Calculated properties

| formula | case | method | remark | electron-impact ionisation rate coefficient for Maxwellian electrons at kT = 2 eV [m³/s] | electron-impact ionisation rate coefficient for Maxwellian electrons at kT = 3 eV [m³/s] | electron-impact ionisation rate coefficient for Maxwellian electrons at kT = 5 eV [m³/s] | electron-impact ionisation rate coefficient for Maxwellian electrons at kT = 10 eV [m³/s] |
|---|---|---|---|---|---|---|---|
| gaseous InMePh | name: methyl(phenyl)indium | binary-encounter-Bethe (BEB) theory on Hartree-Fock orbitals with an ωB97M-V threshold | not checked against measurements | 1.2e-15 | 6.7e-15 | 3.4e-14 | 1.5e-13 |
| gaseous RhCp(cod) | name: (1,5-cyclooctadiene)(cyclopentadienyl)rhodium | binary-encounter-Bethe (BEB) theory on Hartree-Fock orbitals with an ωB97M-V threshold | not checked against measurements; Hartree-Fock's electronic state may differ from DFT's | 1.5e-15 | 9.4e-15 | 5.2e-14 | 2.5e-13 |
| gaseous BF2(OH2) | name: aquadifluoroboron | binary-encounter-Bethe (BEB) theory on Hartree-Fock orbitals with an ωB97M-V threshold | not checked against measurements | 2e-16 | 1.1e-15 | 5.6e-15 | 3e-14 |
| gaseous Mg(OH)(OMe) | name: hydroxo(methoxo)magnesium | binary-encounter-Bethe (BEB) theory on Hartree-Fock orbitals with an ωB97M-V threshold | not checked against measurements | 2.6e-16 | 2e-15 | 1.2e-14 | 6.2e-14 |
| gaseous LaCl2(SMe) | name: dichloro(methanethiolato)lanthanum | binary-encounter-Bethe (BEB) theory on Hartree-Fock orbitals with an ωB97M-V threshold | not checked against measurements; Hartree-Fock's electronic state may differ from DFT's | 5.9e-16 | 4.6e-15 | 2.8e-14 | 1.4e-13 |
| gaseous ZnMe(CH2SiMe3) | name: methyl(trimethylsilylmethyl)zinc | binary-encounter-Bethe (BEB) theory on Hartree-Fock orbitals with an ωB97M-V threshold | not checked against measurements | 4.7e-16 | 3.9e-15 | 2.6e-14 | 1.4e-13 |
| gaseous RuO2 | name: ruthenium dioxide | binary-encounter-Bethe (BEB) theory on Hartree-Fock orbitals with an ωB97M-V threshold | not checked against measurements; its ionization threshold is unsure; Hartree-Fock's electronic state may differ from DFT's | 1e-16 | 9.8e-16 | 7.3e-15 | 4.2e-14 |
| gaseous C6HF5 | name: pentafluorobenzene | binary-encounter-Bethe (BEB) theory on Hartree-Fock orbitals with an ωB97M-V threshold | not checked against measurements | 1.9e-16 | 1.5e-15 | 1e-14 | 6.3e-14 |